Simulation summary

Compound; Space group; Case; Theory; Remark; Result
gaseous W(OMe)3; -; name: trimethoxotungsten; binary-encounter-Bethe (BEB) theory on G0W0 levels//ωB97X-D3(BJ); not checked against measurements; "peak electron-impact total ionization cross section (TICS) 21.8 Å²; electron impact energy at maximum σ_ion 74 eV"
gaseous MgCp(OSiMe3); -; name: (cyclopentadienyl)(trimethylsiloxo)magnesium; binary-encounter-Bethe (BEB) theory on Hartree-Fock orbitals with an ωB97M-V threshold; not checked against measurements; "10 eV total electron ionisation (EI) cross-section 0.346 Å²; 12 eV total electron ionisation (EI) cross-section 1.40 Å²; 15 eV total electron ionisation (EI) cross-section 3.61 Å²; 20 eV total electron ionisation (EI) cross-section 9.45 Å²; 30 eV total electron ionisation (EI) cross-section 17.8 Å²; 50 eV total electron ionisation (EI) cross-section 24.7 Å²"
amorphous Ga-Zn oxide (Ga:Zn = 1:2); -; "Zn atom (bonded to 4 O; 2.89 Å from the defect) at an O vacancy holding two H (charge +2; as one H on metal and a hydroxyl; the missing O was bonded to 2 Ga and 1 Zn; nearest metals Ga at 1.9 Å, Ga at 1.9 Å, Ga at 2.9 Å, Zn at 3.0 Å and Zn at 3.3 Å)"; r²SCAN; "such values missed their lab check; a learned potential made the glass"; "⁶⁷Zn quadrupole coupling C_Q (eQV_zz/h) 23.6 MHz; η (EFG) 0.53"
V2AlC (vanadium aluminum carbide); P6_3/mmc; MAX phase, shear on the (0001) plane in the [2-1-10] direction, all other stress components relaxed; r²SCAN; -; "τ_true at shear strain γ = 1.4% 2.24 GPa; τ_true at shear strain γ = 3.5% 5.49 GPa; τ_true at shear strain γ = 7% 10.4 GPa; τ_true at shear strain γ = 10.5% 14.2 GPa; τ_true at shear strain γ = 12.2% 15.4 GPa; τ_true at shear strain γ = 14% 16.0 GPa"
polar o-HfO2 co-doped on the cation sublattice with Sr (6.25%) and Nb (12.5%); -; no applied stress, one quasirandom Hf26Nb4Sr2O64 supercell, single-domain homogeneous reversal by way of the T phase (P4_2/nmc); r2SCAN+rVV10; the tetragonal structure is distorted; "V/N_cation at the transition state 33.89 Å3; computed bandgap (at the transition state) 3.38 eV"
bond-breaking step RuCl₄* → RuCl₃* + Cl* on aluminum-precovered ruthenium (0001), 13.8 Al nm⁻²; -; 1.02 nm² surface supercell; rev-vdW-DF2; further bonds break past the saddle; "length of the breaking Ru-Cl bond in the transition state 2.76 Å; absolute value of the transition-state imaginary frequency, frozen slab 172 1/cm; ZPE correction to the forward barrier -0.03 eV"
elementary step HCOOH(ad) → COOH(ad) + H(ad) on acac-modified Mo(321) (ligand density 1.8 nm⁻²); -; 1.67 nm² cell, acac: acetylacetonate; harmonic transition-state theory on r2SCAN+rVV10//rev-vdW-DF2; "the same calculation in rev-vdW-DF2 missed its lab check on clean surfaces' barriers; the layer has a lower arrangement that the search missed"; "log10 k_fwd (s⁻¹) at 200 °C 11.5; log10 k_fwd (s⁻¹) at 300 °C 11.7; log10 k_fwd (s⁻¹) at 400 °C 11.9; log10 of the reverse rate coefficient in s⁻¹ per surface site at 300 °C, for unit coverages of the reacting species 2.4"
Si(110) with all other surface sites terminated by H; -; "reaction Ga(CH3)2* + H* → GaCH3* + CH4(g) (elimination from an adsorbed fragment; the group's CH3 leaves with the other site's H) at two bonded surface atoms (Ge-Ga(CH3)2 and Ge-H), calculated in a cell of 1.25 square nanometers"; r2SCAN+rVV10; not checked against measurements; "Ea 1.79 eV; activation barrier for the reverse reaction, starting from the adsorbed products 1.20 eV"
a-InGaZnO4 with 6.9 surface OH sites per nm²; -; band of the symmetric Zr-O stretch of OH bonded to In and Zr (one mode per cell) at the reacting site after the step O-ZrCl3* + H2O → O-ZrCl2(OH)* + HCl (earlier: ZrCl4 binds at O-H and loses Cl as HCl), cell covering 1.2 square nanometres; r2SCAN+rVV10; "one small patch, and a learned potential made the glass; other bonds also changed, which the equation doesn't show; the product may have lower forms"; "bond length averaged over the stretching bonds 2.078 Å; Cartesian IFC between the bonded atoms in the bond direction 9.2 eV/Å²"
adsorbed AlI3 on IrAl(110) (mixed Al/Ir termination, CH2CHCH2 precoverage 2.9 nm⁻²); -; 1.02 nm² of surface per periodic cell; RPBE//rev-vdW-DF2; "the same calculation in rev-vdW-DF2 missed its lab check on clean surfaces; it may split as it lands"; ΔΔE_ads vs. clean surface (positive = weaker binding) 1.34 eV
a-Ga-Zn-O (cation ratio Ga:Zn = 5:1); -; "O atom (bonded to 3 Ga; 3.20 Å from the defect) at an O vacancy holding one H (charge -1; as H on metal; the missing O was bonded to 2 Ga and 2 Zn; nearest metals Zn at 1.6 Å, Ga at 1.8 Å, Ga at 2.1 Å, Zn at 2.2 Å and Ga at 3.2 Å)"; LAK on r2SCAN geometries; "such values missed their lab check; a learned potential made the glass; metals trap two of the electrons"; NQCC C_Q for ¹⁷O 5.29 MHz
bare CoSi2(111) slab whose topmost trilayer is Si–Co–Si; -; Si atom (bonded to 3 H, and to Co and Si of the surface) of intact adsorbed SiH3, areal coverage of 0.91 per square nanometer; r2SCAN+rVV10; -; "min. Si-H bond distance 1.49 Å; longest Si–H bond length 1.70 Å; bond length between adsorbate Si and surface Co 2.22 Å; d(Si_ads–Si_surf) 2.45 Å; vertical distance above the highest heavy atom of the adsorbate-free surface 1.7 Å"